r2SCAN+rVV10 gives C22H24Cd2N6O14 (P-1, #2) an intralayer electron effective mass of 8.7 m0, an electron density-of-states effective mass of 8.4 m0, an effective density of states in the conduction band at 300 K of 6.1e+20 cm⁻³, a gap to the next-higher conduction band of 0.02 eV, an effective mass of holes of 23 m0 and an in-plane effective mass of holes of 40 m0.
DFT (r2SCAN) gives cerium uranium sulfide (Ce2US5) (Pnma, #62) a magnetic polarization J of 0.25 T.